First-principles data

Task: estimate the DD-PBE0 on HSE06 geometries result for a substitutional Sc impurity at the Al site adjacent to a substitutional Li impurity at the Al site in aluminum nitride (charge -1, spin 1/2, about Cs symmetry, nucleus: N with 3 Al at 1.84 to 1.89 Å, 1 Li at 1.98 Å and 1 Sc at 2.78 Å, 3.35 Å from the atom with the most spin).
Answer: isotropic ¹⁴N hyperfine coupling a 2.37 MHz, axial ¹⁴N hyperfine coupling b (A∥ = a + 2b) 1.40 MHz, quadrupole coupling eQVzz/h of ¹⁴N 1.03 MHz and net spin on the atom (in its Voronoi cell) 0.025 electrons